Simulation summary

- tetragonal Ta3Nb4Fe (space group P4/mmm), spins ferromagnetic: PBEsol net magnetic moment μ 0.06 Bohr magnetons per atom